First-principles data

Formula  Space group  System  Functional  Remark  Result
N5Zr6  C2/m, monoclinic  O-on-N substitution (site 1 of 3), 1 in every 15 substituted  SevenNet-0 (machine-learned potential)  -  substitutional energy -1.28 eV
orthorhombic Co2Si  -  Al-on-Co substitution (site 2 of 2), 1 in every 16 substituted  DFT (PBEsol)  -  unit-cell edge length a 4.863 angstrom; b lattice parameter 3.665 angstrom; c-axis length 7.044 angstrom; average distance from the impurity site to the 13 nearest atoms 2.535 angstrom; ΔV_atom/V_atom 2.057 %
skutterudite IrP3  -  Sn-on-P substitution, 1 in every 24 substituted  DFT (PBEsol)  -  substitutional energy 1.94 eV
Ag2CsRbTe4Zr  P2, monoclinic  neutral missing Ag atom (site 2 of 2), supercell of 36 atoms  r2SCAN+rVV10  -  calculated width of the largest electronic gap close to EF 1.652 eV; calculated energy gap between occupied and unoccupied states 0.000 eV
Ge4N8SiSn  I-4, tetragonal  neutral missing N atom (next to 2 Ge and 1 Si), supercell of 28 atoms  DFT (PBEsol)  doubtful  M_tot per cell 0.458 μ_B; largest local magnetic moment (spin contribution) 0.035 μ_B
BaGaIrO6  P312, trigonal  -  DFT (r2SCAN)  -  atomic volume 14.7 Å³ per atom
PtSe2  R-3m, rhombohedral  freestanding sheet, 2 layers thick  r2SCAN+D3(BJ)  -  ionisation energy 5.50 eV
CoCu2Ni  R3m, rhombohedral  (11-20) facet, film thickness 5.0 Å  HISS  -  WF 4.27 eV